Relaxed structures from a DFT study of the etch step (*Ge)3GeCl + Cl2(g) → (*Ge)2GeCl2 + *GeCl (Cl2 breaking the Ge-Ge back bond) on Ge(111), with one H on each top Ge atom

They can include metastable forms, forms that only their symmetry keeps from distorting, and reference structures, such as a clean host or a free molecule. Many lattices were held, and may come from another functional. Learned potentials proposed many of the starting structures, and made any amorphous part.

A slab (3 Cl, 54 Ge and 17 H atoms), relaxed in r2SCAN+rVV10 with the first 27 atoms held:
74
Lattice="11.9997 0 0 -5.9999 10.3921 0 0 0 27.5" pbc="T T F"
H 0 0 6
H 4 0 6
H 8 0 6
H -2 3.464 6
H 2 3.464 6
H 6 3.464 6
H -4 6.928 6
H 0 6.928 6
H 4 6.928 6
Ge 0 0 7.541
Ge 4 0 7.541
Ge 8 0 7.541
Ge -2 3.464 7.541
Ge 2 3.464 7.541
Ge 6 3.464 7.541
Ge -4 6.928 7.541
Ge 0 6.928 7.541
Ge 4 6.928 7.541
Ge 0 2.309 8.358
Ge 4 2.309 8.358
Ge 8 2.309 8.358
Ge -2 5.773 8.358
Ge 2 5.773 8.358
Ge 6 5.773 8.358
Ge -4 9.237 8.358
Ge 0 9.237 8.358
Ge 4 9.237 8.358
Ge -0.001 2.309 10.795
Ge 4.002 2.305 10.801
Ge 8.004 2.307 10.795
Ge -1.998 5.778 10.791
Ge 2.005 5.768 10.799
Ge 5.999 5.767 10.799
Ge -3.993 9.237 10.792
Ge -0.005 9.237 10.793
Ge 4.001 9.24 10.794
Ge 2 1.151 11.614
Ge 6.006 1.151 11.614
Ge 10.003 1.153 11.623
Ge 0 4.619 11.606
Ge 4.003 4.613 11.639
Ge 8.007 4.618 11.607
Ge -1.998 8.081 11.626
Ge 2 8.082 11.603
Ge 6.005 8.082 11.601
Ge -0.002 4.616 14.044
Ge 8.006 4.616 14.045
Ge 1.975 8.091 14.047
Ge 6.032 8.092 14.044
Ge 2 1.146 14.056
Ge 6.003 1.145 14.056
Ge 10.002 1.148 14.067
Ge 4.003 4.576 14.098
Ge -1.998 8.085 14.072
Ge 4.006 6.932 14.745
Ge -1.997 3.462 14.843
Ge 4.002 0.003 14.857
Ge 1.976 3.449 14.854
Ge 6.031 3.447 14.854
Ge -3.993 6.916 14.853
Ge 0 6.916 14.853
Ge -5.996 10.388 14.856
Ge 2.003 10.388 14.856
H 4.006 0.017 16.406
H 1.927 3.426 16.397
H 6.085 3.423 16.397
H -1.993 3.476 16.392
H 0.022 6.913 16.4
H 7.99 6.915 16.4
H -5.982 10.372 16.403
H 1.996 10.372 16.403
Cl 4.017 7.105 16.964
Cl 4.015 4.485 18.214
Cl 4.015 2.606 18.943

A slab (3 Cl, 54 Ge and 17 H atoms), relaxed in r2SCAN+rVV10 with the first 27 atoms held:
74
Lattice="11.9997 0 0 -5.9999 10.3921 0 0 0 27.5" pbc="T T F"
H 0 0 6
H 4 0 6
H 8 0 6
H -2 3.464 6
H 2 3.464 6
H 6 3.464 6
H -4 6.928 6
H 0 6.928 6
H 4 6.928 6
Ge 0 0 7.541
Ge 4 0 7.541
Ge 8 0 7.541
Ge -2 3.464 7.541
Ge 2 3.464 7.541
Ge 6 3.464 7.541
Ge -4 6.928 7.541
Ge 0 6.928 7.541
Ge 4 6.928 7.541
Ge 0 2.309 8.358
Ge 4 2.309 8.358
Ge 8 2.309 8.358
Ge -2 5.773 8.358
Ge 2 5.773 8.358
Ge 6 5.773 8.358
Ge -4 9.237 8.358
Ge 0 9.237 8.358
Ge 4 9.237 8.358
Ge 0.002 2.301 10.794
Ge 4.001 2.342 10.816
Ge 7.999 2.3 10.793
Ge -1.998 5.77 10.766
Ge 2.006 5.771 10.811
Ge 5.998 5.774 10.81
Ge -3.992 9.24 10.793
Ge -0.004 9.237 10.794
Ge 4.001 9.248 10.805
Ge 2.015 1.159 11.612
Ge 5.989 1.156 11.61
Ge 10.001 1.157 11.636
Ge -0.005 4.617 11.576
Ge 8.011 4.617 11.573
Ge -1.998 8.062 11.585
Ge 2.01 8.082 11.626
Ge 5.997 8.086 11.624
Ge 4.004 4.669 11.742
Ge 2.042 1.097 14.046
Ge 5.973 1.093 14.043
Ge 0.016 4.587 13.989
Ge 7.994 4.587 13.987
Ge -1.995 8.08 14.005
Ge 10.005 1.15 14.083
Ge 1.898 8.116 14.078
Ge 6.117 8.119 14.076
Ge 4.008 4.17 14.25
Ge 0.047 0.035 14.847
Ge 7.966 0.033 14.845
Ge -1.994 3.481 14.81
Ge -3.942 6.865 14.84
Ge -0.045 6.867 14.841
Ge -1.992 10.344 14.925
Ge 1.859 3.324 14.963
Ge 6.155 3.318 14.958
Ge 4.007 7.622 15.193
Cl 4.016 5.639 16.243
H 0.148 0.078 16.382
H 7.865 0.074 16.38
H -1.993 3.516 16.358
H -3.937 6.864 16.386
H -0.046 6.867 16.387
H -1.984 10.04 16.426
H 1.553 3.418 16.46
H 6.464 3.4 16.455
Cl 4.004 2.341 16.857
Cl 4.008 8.7 17.099

A slab (3 Cl, 54 Ge and 17 H atoms), relaxed in r2SCAN+rVV10 with the first 27 atoms held:
74
Lattice="11.9997 0 0 -5.9999 10.3921 0 0 0 27.5" pbc="T T F"
H 0 0 6
H 4 0 6
H 8 0 6
H -2 3.464 6
H 2 3.464 6
H 6 3.464 6
H -4 6.928 6
H 0 6.928 6
H 4 6.928 6
Ge 0 0 7.541
Ge 4 0 7.541
Ge 8 0 7.541
Ge -2 3.464 7.541
Ge 2 3.464 7.541
Ge 6 3.464 7.541
Ge -4 6.928 7.541
Ge 0 6.928 7.541
Ge 4 6.928 7.541
Ge 0 2.309 8.358
Ge 4 2.309 8.358
Ge 8 2.309 8.358
Ge -2 5.773 8.358
Ge 2 5.773 8.358
Ge 6 5.773 8.358
Ge -4 9.237 8.358
Ge 0 9.237 8.358
Ge 4 9.237 8.358
Ge 0.007 2.31 10.798
Ge 3.999 2.307 10.794
Ge 8 2.309 10.787
Ge -1.997 5.777 10.797
Ge 2 5.774 10.796
Ge 6.001 5.772 10.794
Ge -3.991 9.24 10.799
Ge -0.005 9.236 10.796
Ge 4.003 9.234 10.795
Ge 2.004 1.154 11.632
Ge 6.004 1.154 11.605
Ge 10.002 1.153 11.6
Ge 0.003 4.619 11.618
Ge 4.001 4.616 11.611
Ge 8.003 4.616 11.603
Ge -1.998 8.082 11.639
Ge 1.999 8.084 11.612
Ge 6.009 8.081 11.611
Ge 6.001 1.154 14.043
Ge 9.98 1.163 14.043
Ge 7.998 4.618 14.04
Ge 2.014 1.159 14.083
Ge 0.003 4.62 14.06
Ge 4.005 4.591 14.057
Ge -1.999 8.084 14.09
Ge 1.981 8.092 14.057
Ge 6.031 8.081 14.06
Ge 11.987 0.008 14.805
Ge -2.002 3.468 14.837
Ge 6.013 3.456 14.847
Ge 4.005 6.925 14.765
Ge 4.019 0.005 14.864
Ge 7.997 0.002 14.851
Ge 1.998 3.468 14.863
Ge 0.002 6.923 14.864
Ge 8.01 6.906 14.865
H 4.092 0.038 16.406
H 8 0.009 16.398
H 11.917 0.034 16.379
H 6.018 3.45 16.394
H 2.007 3.47 16.41
H 9.993 3.457 16.386
H 8.007 6.832 16.406
H 0.02 6.919 16.411
Cl 4.023 6.934 16.962
Cl -4.549 9.541 17.522
Cl -3.083 8.692 18.668

A slab (3 Cl, 54 Ge and 17 H atoms), relaxed in r2SCAN+rVV10 with the first 27 atoms held:
74
Lattice="11.9997 0 0 -5.9999 10.3921 0 0 0 27.5" pbc="T T F"
H 0 0 6
H 4 0 6
H 8 0 6
H -2 3.464 6
H 2 3.464 6
H 6 3.464 6
H -4 6.928 6
H 0 6.928 6
H 4 6.928 6
Ge 0 0 7.541
Ge 4 0 7.541
Ge 8 0 7.541
Ge -2 3.464 7.541
Ge 2 3.464 7.541
Ge 6 3.464 7.541
Ge -4 6.928 7.541
Ge 0 6.928 7.541
Ge 4 6.928 7.541
Ge 0 2.309 8.358
Ge 4 2.309 8.358
Ge 8 2.309 8.358
Ge -2 5.773 8.358
Ge 2 5.773 8.358
Ge 6 5.773 8.358
Ge -4 9.237 8.358
Ge 0 9.237 8.358
Ge 4 9.237 8.358
Ge 0.007 2.31 10.796
Ge 4.002 2.306 10.794
Ge 7.998 2.311 10.788
Ge -1.998 5.777 10.796
Ge 2 5.773 10.796
Ge 6 5.772 10.795
Ge -3.992 9.239 10.798
Ge -0.004 9.238 10.795
Ge 4.003 9.234 10.796
Ge 2.005 1.154 11.627
Ge 6.005 1.154 11.613
Ge 10.001 1.155 11.598
Ge 0.002 4.618 11.616
Ge 4 4.615 11.612
Ge 8.002 4.617 11.605
Ge -1.997 8.082 11.631
Ge 1.999 8.083 11.612
Ge 6.008 8.081 11.616
Ge 9.978 1.163 14.039
Ge 7.998 4.619 14.043
Ge 2.015 1.156 14.077
Ge 5.999 1.154 14.051
Ge 0.003 4.618 14.059
Ge 4.002 4.59 14.059
Ge -1.997 8.083 14.078
Ge 1.978 8.093 14.059
Ge 6.029 8.08 14.066
Ge 11.987 0.01 14.799
Ge -2.002 3.467 14.837
Ge 4 6.924 14.769
Ge 4.015 -0.001 14.866
Ge 7.996 0.003 14.853
Ge 1.997 3.463 14.865
Ge 6.011 3.459 14.851
Ge -3.986 6.91 14.865
Ge -0.001 6.921 14.863
H 4.074 0.022 16.409
H 8.003 0.008 16.4
H 11.925 0.049 16.374
H 2.005 3.463 16.411
H 6.017 3.457 16.398
H 9.992 3.457 16.386
H 8.022 6.85 16.407
H 0.003 6.922 16.41
Cl 4.006 6.918 16.966
Cl -4.615 9.549 17.566
Cl -3.21 8.698 18.787

A slab (3 Cl, 54 Ge and 17 H atoms), relaxed in r2SCAN+rVV10 with the first 27 atoms held:
74
Lattice="11.9997 0 0 -5.9999 10.3921 0 0 0 27.5" pbc="T T F"
H 0 0 6
H 4 0 6
H 8 0 6
H -2 3.464 6
H 2 3.464 6
H 6 3.464 6
H -4 6.928 6
H 0 6.928 6
H 4 6.928 6
Ge 0 0 7.541
Ge 4 0 7.541
Ge 8 0 7.541
Ge -2 3.464 7.541
Ge 2 3.464 7.541
Ge 6 3.464 7.541
Ge -4 6.928 7.541
Ge 0 6.928 7.541
Ge 4 6.928 7.541
Ge 0 2.309 8.358
Ge 4 2.309 8.358
Ge 8 2.309 8.358
Ge -2 5.773 8.358
Ge 2 5.773 8.358
Ge 6 5.773 8.358
Ge -4 9.237 8.358
Ge 0 9.237 8.358
Ge 4 9.237 8.358
Ge 0.002 2.312 10.795
Ge 4.001 2.316 10.799
Ge 8.001 2.308 10.794
Ge -1.999 5.775 10.792
Ge 2.003 5.774 10.798
Ge 5.998 5.771 10.797
Ge -3.992 9.242 10.792
Ge -0.006 9.242 10.791
Ge 4.001 9.242 10.794
Ge 2.003 1.157 11.614
Ge 6.001 1.154 11.614
Ge 10.004 1.157 11.618
Ge 0 4.621 11.61
Ge 4.001 4.624 11.642
Ge 8.004 4.618 11.606
Ge -1.996 8.081 11.621
Ge 1.998 8.086 11.601
Ge 6.006 8.084 11.598
Ge -0.001 4.617 14.049
Ge 8.006 4.616 14.045
Ge 1.974 8.097 14.043
Ge 6.034 8.098 14.04
Ge 6.001 1.147 14.054
Ge 2.003 1.152 14.054
Ge 10.003 1.153 14.061
Ge 4.005 4.586 14.103
Ge -1.996 8.083 14.066
Ge 4.006 6.946 14.746
Ge -1.996 3.464 14.845
Ge -3.992 6.917 14.849
Ge 0.006 0.003 14.85
Ge 4.001 -0.001 14.851
Ge 8.004 0.002 14.853
Ge 6.03 3.448 14.85
Ge 1.981 3.452 14.857
Ge 0.002 6.919 14.853
H 1.932 3.423 16.399
H 6.093 3.422 16.392
H -1.995 3.469 16.394
H 0.017 6.922 16.401
H 7.997 6.917 16.397
H -5.98 10.383 16.397
H -1.995 10.39 16.399
H 1.997 10.383 16.4
Cl 4.009 7.154 16.964
Cl 4.028 4.491 18.093
Cl 4.056 2.559 18.669

A slab (3 Cl, 54 Ge and 17 H atoms), relaxed in r2SCAN+rVV10 with the first 27 atoms held:
74
Lattice="11.9997 0 0 -5.9999 10.3921 0 0 0 27.5" pbc="T T F"
H 0 0 6
H 4 0 6
H 8 0 6
H -2 3.464 6
H 2 3.464 6
H 6 3.464 6
H -4 6.928 6
H 0 6.928 6
H 4 6.928 6
Ge 0 0 7.541
Ge 4 0 7.541
Ge 8 0 7.541
Ge -2 3.464 7.541
Ge 2 3.464 7.541
Ge 6 3.464 7.541
Ge -4 6.928 7.541
Ge 0 6.928 7.541
Ge 4 6.928 7.541
Ge 0 2.309 8.358
Ge 4 2.309 8.358
Ge 8 2.309 8.358
Ge -2 5.773 8.358
Ge 2 5.773 8.358
Ge 6 5.773 8.358
Ge -4 9.237 8.358
Ge 0 9.237 8.358
Ge 4 9.237 8.358
Ge -0.001 2.308 10.792
Ge 7.995 2.308 10.792
Ge 3.996 2.461 10.792
Ge 2.132 5.699 10.807
Ge 5.872 5.702 10.807
Ge -1.998 5.756 10.785
Ge -4.005 9.232 10.794
Ge 0.011 9.232 10.795
Ge 4.001 9.241 10.81
Ge 2.047 1.178 11.517
Ge 5.949 1.178 11.518
Ge 0.048 4.638 11.548
Ge 7.958 4.64 11.547
Ge 9.999 1.158 11.614
Ge 2.018 8.027 11.588
Ge 5.99 8.028 11.587
Ge -1.996 8.066 11.578
Ge 4.003 4.621 12.071
Ge 2.032 1.11 13.932
Ge 5.975 1.11 13.934
Ge 0.002 4.642 13.982
Ge 8.009 4.644 13.981
Ge -1.994 8.069 14.016
Ge 1.905 8.106 14.046
Ge 6.108 8.105 14.044
Ge 10.003 1.151 14.059
Ge 0.058 0.033 14.804
Ge 7.95 0.034 14.803
Ge -1.994 3.48 14.81
Ge -1.996 10.365 14.815
Ge -3.958 6.904 14.879
Ge -0.029 6.903 14.877
Ge 1.711 3.257 15.019
Ge 6.304 3.257 15.016
Ge 4.006 7.598 15.196
Ge 4.008 3.742 15.667
H 0.22 0.101 16.335
H 7.792 0.098 16.334
H 1.173 2.944 16.442
H 6.847 2.942 16.437
H -1.992 3.531 16.358
H -3.955 6.896 16.426
H -0.028 6.896 16.424
H -1.995 10.342 16.356
Cl 4.002 5.806 16.731
Cl 4.009 8.842 17.022
Cl 4.012 2.646 17.59

A slab (3 Cl, 54 Ge and 17 H atoms), relaxed in r2SCAN+rVV10 with the first 27 atoms held:
74
Lattice="11.9997 0 0 -5.9999 10.3921 0 0 0 27.5" pbc="T T F"
H 0 0 6
H 4 0 6
H 8 0 6
H -2 3.464 6
H 2 3.464 6
H 6 3.464 6
H -4 6.928 6
H 0 6.928 6
H 4 6.928 6
Ge 0 0 7.541
Ge 4 0 7.541
Ge 8 0 7.541
Ge -2 3.464 7.541
Ge 2 3.464 7.541
Ge 6 3.464 7.541
Ge -4 6.928 7.541
Ge 0 6.928 7.541
Ge 4 6.928 7.541
Ge 0 2.309 8.358
Ge 4 2.309 8.358
Ge 8 2.309 8.358
Ge -2 5.773 8.358
Ge 2 5.773 8.358
Ge 6 5.773 8.358
Ge -4 9.237 8.358
Ge 0 9.237 8.358
Ge 4 9.237 8.358
Ge -0.009 2.313 10.786
Ge 4.003 2.318 10.796
Ge 8.001 2.308 10.792
Ge -2 5.772 10.792
Ge 6.004 5.773 10.807
Ge 1.998 5.918 10.807
Ge -4.004 9.231 10.796
Ge 0.136 9.159 10.791
Ge 3.874 9.163 10.807
Ge 6.002 1.099 11.519
Ge 10.001 1.103 11.548
Ge 0.042 4.641 11.55
Ge -1.949 8.108 11.516
Ge 1.994 1.159 11.582
Ge 8.004 4.615 11.613
Ge 3.963 4.657 11.584
Ge 5.95 8.098 11.585
Ge 2.007 8.077 12.069
Ge 5.958 1.144 13.934
Ge -2.015 8.125 13.931
Ge 10.035 1.136 13.981
Ge 2 1.16 14.021
Ge 3.989 4.511 14.042
Ge 0.032 4.6 13.983
Ge 6.087 8.15 14.043
Ge 8.01 4.613 14.057
Ge 3.988 0.007 14.815
Ge -1.971 3.447 14.809
Ge 6.02 3.39 14.803
Ge -3.928 6.949 14.802
Ge 0.011 0.035 14.878
Ge 1.978 3.445 14.879
Ge 7.98 0.346 15.017
Ge -0.315 6.774 15.018
Ge 4.612 6.575 15.193
Ge 1.257 8.511 15.668
H 5.998 3.22 16.334
H -3.79 7.054 16.333
H 0.003 0.037 16.426
H 3.976 0.011 16.358
H 7.983 0.972 16.438
H -1.932 3.424 16.358
H 1.974 3.449 16.426
H -0.856 6.46 16.439
Cl 3.05 7.47 16.713
Cl 5.681 5.958 17.024
Cl 0.328 9.048 17.602

A slab (3 Cl, 54 Ge and 17 H atoms), relaxed in r2SCAN+rVV10 with the first 27 atoms held:
74
Lattice="11.9997 0 0 -5.9999 10.3921 0 0 0 27.5" pbc="T T F"
H 0 0 6
H 4 0 6
H 8 0 6
H -2 3.464 6
H 2 3.464 6
H 6 3.464 6
H -4 6.928 6
H 0 6.928 6
H 4 6.928 6
Ge 0 0 7.541
Ge 4 0 7.541
Ge 8 0 7.541
Ge -2 3.464 7.541
Ge 2 3.464 7.541
Ge 6 3.464 7.541
Ge -4 6.928 7.541
Ge 0 6.928 7.541
Ge 4 6.928 7.541
Ge 0 2.309 8.358
Ge 4 2.309 8.358
Ge 8 2.309 8.358
Ge -2 5.773 8.358
Ge 2 5.773 8.358
Ge 6 5.773 8.358
Ge -4 9.237 8.358
Ge 0 9.237 8.358
Ge 4 9.237 8.358
Ge -0.013 2.315 10.794
Ge 4.003 2.323 10.784
Ge 8.016 2.316 10.794
Ge -1.999 5.758 10.794
Ge 2.004 5.774 10.814
Ge 5.997 5.774 10.813
Ge -4.017 9.222 10.78
Ge 0.02 9.223 10.78
Ge 4.001 9.229 10.811
Ge 10 1.146 11.648
Ge 2 1.151 11.554
Ge 6 1.151 11.554
Ge 0.005 4.619 11.648
Ge -2 8.086 11.553
Ge 3.999 4.639 11.702
Ge 7.994 4.621 11.65
Ge 2.02 8.072 11.696
Ge 5.981 8.073 11.7
Ge 2.023 1.138 13.954
Ge 5.997 1.138 13.954
Ge -1.991 8.088 13.952
Ge 10.009 1.149 14.097
Ge 0.004 4.615 14.095
Ge 8.009 4.617 14.097
Ge 4.007 4.606 14.166
Ge 2.028 8.062 14.163
Ge 5.995 8.065 14.165
Ge -1.992 10.383 14.766
Ge 0.036 0.02 14.865
Ge 7.982 0.017 14.861
Ge 1.986 3.416 14.871
Ge 6.024 3.417 14.869
Ge -1.995 3.459 14.869
Ge -3.952 6.94 14.862
Ge -0.029 6.938 14.858
Ge 4.017 6.927 15.773
H -1.993 10.384 16.313
H 0.2 0.178 16.387
H 7.816 0.174 16.383
H 1.932 3.188 16.393
H 6.079 3.188 16.39
H -1.995 3.459 16.416
H -3.733 6.998 16.383
H -0.248 6.995 16.38
Cl 2.387 5.972 17.004
Cl 5.643 5.971 17.009
Cl 4.013 8.8 17.019
